* charge-compensated Ca-doped HfO2, space group Pbcn (No. 60), 3.12% cation-site doping, 1.56% of O sites vacant, lattice-matched to the polar phase's (111) plane under +3% biaxial strain, own minimum-energy orientation, cation disorder from a single Hf31CaO63 SQS: DFT-r2SCAN (remark: not checked against measurements) short lattice constant of the pseudocubic cell 5.037 Å, intermediate edge length of the pseudocubic cell 5.220 Å, max(a_pc, b_pc, c_pc) 5.573 Å